First-principles data

r2SCAN meta-GGA gives MgTa$_{3}$B$_{8}$ (space group P6/mmm) a calculated band gap of 0.00 eV.
r2SCAN meta-GGA predicts that Ta6Cr5Fe (space group Immm) has a calculated band gap of 0.00 eV.
r2SCAN meta-GGA predicts that SrCu2Ag3 (space group P6/mmm) has a calculated band gap of 0.00 eV.
HSE06 hybrid DFT predicts that K$_{2}$AsOF$_{5}$ (space group I4mm) has a calculated band gap of 5.58 eV.